V6Ra10O25 (space group P-6), element: O
functional: r2SCAN, with a core hole
mean O 1s core-level binding energy from core-hole calculations: 529.30 eV
largest O 1s core-level shift between any two sites: 3.09 eV